FeF4 [Fdd2]
functional: DFT-HSE06
decrease in HSE06 Eg on switching to the FM configuration: -0.16 eV
HSE06 energy gap of the FM spin configuration: 3.52 eV

CdCl2-type manganese chloride
functional: DFT-HSE06
decrease in HSE06 Eg on switching to the FM configuration: 0.60 eV
HSE06 energy gap of the FM spin configuration: 4.54 eV

AuCrO2 (gold chromium oxide) [R-3m]
functional: DFT-HSE06
decrease in HSE06 Eg on switching to the FM configuration: 0.42 eV
HSE06 energy gap of the FM spin configuration: 1.83 eV

K2AuCrF6 (potassium gold chromium fluoride) [I4/mmm]
functional: DFT-HSE06
decrease in HSE06 Eg on switching to the FM configuration: 0.20 eV
HSE06 energy gap of the FM spin configuration: 3.26 eV

NiSeO4 (nickel selenate) [Cmcm]
functional: DFT-HSE06
decrease in HSE06 Eg on switching to the FM configuration: 0.19 eV
HSE06 energy gap of the FM spin configuration: 4.26 eV

Cl1 I1 Mn1 [C2/m]
functional: DFT-HSE06
decrease in HSE06 Eg on switching to the FM configuration: 0.30 eV
HSE06 energy gap of the FM spin configuration: 3.49 eV

NaFeF4 (sodium tetrafluoroferrate) [Cmmm]
functional: DFT-HSE06
decrease in HSE06 Eg on switching to the FM configuration: 0.27 eV
HSE06 energy gap of the FM spin configuration: 4.42 eV

B2 Mg1 Ni2 O6 [Pnn2]
functional: DFT-HSE06
decrease in HSE06 Eg on switching to the FM configuration: 0.47 eV
HSE06 energy gap of the FM spin configuration: 4.79 eV

BaY2NiO5 (barium yttrium nickel oxide) [Immm]
functional: DFT-HSE06
decrease in HSE06 Eg on switching to the FM configuration: 0.65 eV
HSE06 energy gap of the FM spin configuration: 3.02 eV

spinel CdCr2O4 [Fd-3m]
functional: DFT-HSE06
decrease in HSE06 Eg on switching to the FM configuration: 0.15 eV
HSE06 energy gap of the FM spin configuration: 3.81 eV

CsCrF3 [P4/mmm]
functional: DFT-HSE06
decrease in HSE06 Eg on switching to the FM configuration: 1.04 eV
HSE06 energy gap of the FM spin configuration: 2.25 eV

Cr(SO4)F [P4/n]
functional: DFT-HSE06
decrease in HSE06 Eg on switching to the FM configuration: 0.76 eV
HSE06 energy gap of the FM spin configuration: 3.63 eV